formula & symmetry & functional & ΔH_f [eV per atom] \\
\hline
ScIn2GaN4 & Pmm2 & r²SCAN+D3(BJ)-ATM & -0.55 \\